Simulation summary

Calculations on Ba2ZrSnO6 [P4/mmm] (-1% uniaxial strain along [001]) with PET-OMat-S (machine-learned potential) yield a V/N of 14.9 Å3/atom.